## amorphous In-Ga-Zn-O (In:Ga:Zn = 1:3:6), Zn atom (bonded to 4 O; 3.15 Å from the defect) at an O vacancy (charge +2; the missing O was bonded to 1 In and 2 Zn; nearest metals In at 2.3 Å, Zn at 2.6 Å, Zn at 2.9 Å, Zn at 2.9 Å and Zn at 3.1 Å)
HSE06 on r2SCAN geometries results
remark: such values missed their lab check; a learned potential made the glass
C_Q(⁶⁷Zn): 19.5 MHz

## amorphous InZnO_x (In/Zn = 1/3), Zn atom (bonded to 5 O; 3.68 Å from the defect) at interstitial H (charge -1; as a hydroxyl; nearest metals In at 2.4 Å, Zn at 2.5 Å, Zn at 2.6 Å, Zn at 2.8 Å and Zn at 2.9 Å)
HSE06 on r2SCAN geometries results
remark: such values missed their lab check; a learned potential made the glass; it may ionize in a larger cell; metals trap two of the electrons, and in HSE06 such forms are almost never as stable as charge +1; includes a lasting rearrangement of the glass
C_Q(⁶⁷Zn): -14.3 MHz

## amorphous In-Ga-Zn oxide (In:Ga:Zn = 3:1:1), Zn atom (bonded to 4 O; 2.64 Å from the defect) at an O vacancy (charge 0; the missing O was bonded to 1 In and 2 Ga; nearest metals Ga at 1.6 Å, In at 1.7 Å, Ga at 2.4 Å, Zn at 2.6 Å and In at 3.4 Å)
r2SCAN results
remark: such values missed their lab check; a learned potential made the glass
C_Q(⁶⁷Zn): -14.9 MHz
electric field gradient asymmetry parameter: 0.79

## amorphous InGaZnO<sub>4</sub> (a-InGaZnO<sub>4</sub>), Zn atom (neighbours O at 2.00, 2.01, 2.03, 2.03 and 2.17 Å; nearest metal In at 3.04 Å; 2.41 Å from the defect) at interstitial H (charge +1; as a hydroxyl; nearest metals Zn at 2.3 Å, Zn at 2.4 Å, Zn at 2.5 Å, In at 2.5 Å and In at 2.7 Å)
r2SCAN results
remark: such values missed their lab check; a learned potential made the glass
C_Q(⁶⁷Zn): 11.0 MHz
electric field gradient asymmetry parameter: 0.86

## amorphous In-Ga-Zn-O (In:Ga:Zn = 1:1:4), Zn atom (neighbours O at 1.91, 1.99 and 2.06 Å; H at 1.69 Å; nearest metal Zn at 2.89 Å; 1.69 Å from the defect) at an O vacancy holding one H (charge +1; as H on metal; the missing O was bonded to 1 In and 3 Zn; nearest metals Zn at 1.7 Å, Zn at 1.9 Å, In at 2.2 Å, Zn at 2.5 Å and Ga at 3.6 Å)
LAK on r2SCAN geometries results
remark: such values missed their lab check; a learned potential made the glass
C_Q(⁶⁷Zn): 35.9 MHz
electric field gradient asymmetry parameter: 0.27

## amorphous InZnO_x (In/Zn = 1/2), Zn atom (bonded to 4 O; 3.19 Å from the defect) at interstitial H (charge +1; as a hydroxyl; nearest metals Zn at 2.5 Å, In at 2.5 Å, In at 2.7 Å, In at 2.7 Å and In at 2.8 Å)
LAK on r2SCAN geometries results
remark: such values missed their lab check; a learned potential made the glass
C_Q(⁶⁷Zn): 36.8 MHz

## amorphous In-Ga-Zn oxide (In:Ga:Zn = 1:2:1), Zn atom (bonded to 4 O; 3.55 Å from the defect) at an O vacancy holding one H (charge +1; as H on metal; the missing O was bonded to 1 In, 1 Ga and 1 Zn; nearest metals Ga at 1.8 Å, In at 2.1 Å, Zn at 2.5 Å, Ga at 2.8 Å and Zn at 3.4 Å)
r2SCAN results
remark: such values missed their lab check; a learned potential made the glass
C_Q(⁶⁷Zn): 28.8 MHz
electric field gradient asymmetry parameter: 0.33

## amorphous In-Ga-Zn-O (In:Ga:Zn = 1:1:2), Zn atom (bonded to 3 O; to 4 O without the defect; 2.53 Å from the defect) at an O vacancy (charge +2; the missing O was bonded to 1 In and 3 Zn; nearest metals In at 2.1 Å, Zn at 2.3 Å, Zn at 2.5 Å, Zn at 2.8 Å and Ga at 3.4 Å)
LAK on r2SCAN geometries results
remark: such values missed their lab check; a learned potential made the glass
C_Q(⁶⁷Zn): 51.0 MHz

## amorphous In-Ga-Zn-O (In:Ga:Zn = 2:1:1), Zn atom (bonded to 4 O at 1.90 to 2.05 Å), defect-free, quenched sample 2
r2SCAN with semicore states results
remark: such values missed their lab check; a learned potential made the glass; the sign means little, as η is near 1
C_Q(⁶⁷Zn): -17.0 MHz

## amorphous In-Ga-Zn oxide (In:Ga:Zn = 4:2:3), Zn atom (bonded to 4 O; 3.49 Å from the defect) at interstitial H (charge +1; as a hydroxyl; nearest metals Ga at 2.4 Å, In at 2.7 Å, Ga at 2.8 Å, In at 2.8 Å and In at 2.8 Å)
LAK on r2SCAN geometries results
remark: such values missed their lab check; a learned potential made the glass
C_Q(⁶⁷Zn): 24.6 MHz

## amorphous In-Ga-Zn-O (In:Ga:Zn = 5:1:6), Zn atom (bonded to 4 O; to 5 O without the defect; 3.46 Å from the defect) at interstitial H (charge -1; as a hydroxyl; nearest metals In at 2.6 Å, In at 2.7 Å, In at 2.7 Å, Zn at 2.8 Å and Ga at 2.9 Å)
HSE06 on r2SCAN geometries results
remark: such values missed their lab check; a learned potential made the glass; metals trap two of the electrons, and in HSE06 such forms are almost never as stable as charge +1; includes a lasting rearrangement of the glass
C_Q(⁶⁷Zn): 24.6 MHz

## amorphous In-Ga-Zn-O (In:Ga:Zn = 2:2:1), Zn atom (bonded to 5 O at 1.93 to 2.30 Å), defect-free, quenched sample 8
r2SCAN with semicore states results
remark: such values missed their lab check; a learned potential made the glass
C_Q(⁶⁷Zn): -26.8 MHz

## amorphous InZnO_x (In/Zn = 1/1), Zn atom (bonded to 4 O; 3.17 Å from the defect) (the lower in coupling of 2 such) at an O vacancy holding two H (charge +2; as one H on metal and a hydroxyl; the missing O was bonded to 3 In and 1 Zn; nearest metals Zn at 1.9 Å, In at 2.2 Å, In at 2.2 Å, In at 2.7 Å and Zn at 3.3 Å)
r2SCAN results
remark: such values missed their lab check; a learned potential made the glass; the structure isn't a minimum in HSE06
C_Q(⁶⁷Zn): -18.4 MHz
electric field gradient asymmetry parameter: 0.27

## amorphous InZnO_x (In/Zn = 1/5), Zn atom (bonded to 4 O at 1.93 to 2.03 Å), defect-free, quenched sample 1
HSE06 on r2SCAN geometries results
remark: such values missed their lab check; a learned potential made the glass
C_Q(⁶⁷Zn): 24.4 MHz

## amorphous GaZnO_x (Ga/Zn = 1/1), Zn atom (bonded to 4 O; 2.78 Å from the defect) at an O vacancy (charge +2; the missing O was bonded to 1 Ga and 3 Zn; nearest metals Ga at 2.5 Å, Zn at 2.6 Å, Zn at 2.7 Å, Zn at 2.8 Å and Ga at 3.6 Å)
LAK on r2SCAN geometries results
remark: such values missed their lab check; a learned potential made the glass; includes a lasting rearrangement of the glass
C_Q(⁶⁷Zn): 22.6 MHz

## amorphous In-Ga-Zn-O (In:Ga:Zn = 1:3:2), Zn atom (bonded to 4 O at 1.90 to 2.07 Å), defect-free, quenched sample 4
r2SCAN with semicore states results
remark: such values missed their lab check; a learned potential made the glass
C_Q(⁶⁷Zn): 18.3 MHz

## amorphous In-Ga-Zn-O (In:Ga:Zn = 2:1:2), Zn atom (bonded to 4 O; 3.92 Å from the defect) at interstitial H (charge -1; as H on metal; nearest metals In at 1.9 Å, In at 2.0 Å, Zn at 3.1 Å, Zn at 3.2 Å and In at 3.3 Å)
HSE06 on r2SCAN geometries results
remark: such values missed their lab check; a learned potential made the glass; the structure isn't a minimum in HSE06; usually not the lowest form at this charge
C_Q(⁶⁷Zn): 27.8 MHz

## amorphous GaZnO_x (Ga/Zn = 1/2), Zn atom (bonded to 4 O; 3.77 Å from the defect) at an O vacancy (charge 0; the missing O was bonded to 1 Ga and 2 Zn; nearest metals Ga at 1.5 Å, Zn at 1.6 Å, Zn at 2.0 Å, Ga at 3.1 Å and Zn at 3.6 Å)
HSE06 on r2SCAN geometries results
remark: such values missed their lab check; a learned potential made the glass
C_Q(⁶⁷Zn): 25.4 MHz

## amorphous GaZnO_x (Ga/Zn = 1/5), Zn atom (bonded to 4 O at 1.91 to 2.06 Å) (the lower in coupling of 2 such), defect-free, quenched sample 2
LAK on r2SCAN geometries results
remark: such values missed their lab check; a learned potential made the glass
C_Q(⁶⁷Zn): -25.4 MHz

## amorphous In-Ga-Zn-O (In:Ga:Zn = 3:1:2), Zn atom (bonded to 4 O; 3.24 Å from the defect) at interstitial H (charge -1; as H on metal; nearest metals Ga at 1.6 Å, Zn at 2.1 Å, In at 3.1 Å, Zn at 3.2 Å and In at 3.3 Å)
HSE06 on r2SCAN geometries results
remark: such values missed their lab check; a learned potential made the glass; usually not the lowest form at this charge; includes a lasting rearrangement of the glass
C_Q(⁶⁷Zn): 25.4 MHz